DFT results

Cs2MnPdCl6 (P4/mmm) by r2SCAN+U+rVV10 => net moment 0.0 μB/atom
Zr₅Ge₄ (P6₃/mcm) by DFT-r2SCAN => net moment 0.0 μB/atom
MnI₂ (Pbcn) by r2SCAN+U+rVV10 => net moment 0.0 μB/atom
AuTa2S6 (C2/m) by rev-vdW-DF2 => net moment 0.0 μB/atom
YCuB₄ (Cmmm) by DFT-PBE => net moment 0.0 μB/atom
Ca4Y2Mg3Al9 (R-3m) by DFT-r2SCAN => net moment 0.0 μB/atom
Na₂CuMgF₆ (P2₁/c) by DFT-r2SCAN (remark: the magnetic order is undecided) => net moment 0.1 μB/atom
KMgBi (P4/nmm) by DFT-PBE => net moment 0.0 μB/atom
Li3LaAs2 (P-3m1) by DFT-r2SCAN => net moment 0.0 μB/atom
Cs₂Fe₂O₃Se (Pma2) by DFT-r2SCAN => net moment 0.0 μB/atom
CsBeCl3 (P31) by r2SCAN+rVV10 => net moment 0.0 μB/atom
NaMoF₆ (Fm3̄m) by DFT-r2SCAN => net moment 0.1 μB/atom
SbP₆Cl₃ (P31m) by r2SCAN+rVV10 => net moment 0.0 μB/atom
Cd₂P₃Cl (C2/c) by r2SCANh => net moment 0.0 μB/atom
RbLuCdF₆ (P3̄) by DFT-r2SCAN => net moment 0.0 μB/atom
K₂La₂USe₅ (R3̄m) by DFT-r2SCAN (remark: the magnetic order is undecided) => net moment 0.3 μB/atom